First-principles data

DFT-HSE06 run on TiAlN2 (P4/mmm) finished: density of states within about 0.4 eV of the Fermi level = 0.188 states/eV per atom
DFT-r2SCAN run on TaNb2 (P4/mmm) finished: density of states within about 0.4 eV of the Fermi level = 1.352 states/eV per atom, highest zone-centre vibration of the computed cell = 207.7 cm⁻¹
HISS run on MgCdSc8Zr2 (I4/mmm) finished: density of states within about 0.4 eV of the Fermi level = 0.963 states/eV per atom, energy of mixing from MgSc4Zr and CdSc4Zr in the P4/mmm structure = -6.206 meV/atom
DFT (LDA) run on WHfMo2S8 (P-6m2) finished: density of states within about 0.4 eV of the Fermi level = 0.118 states/eV per atom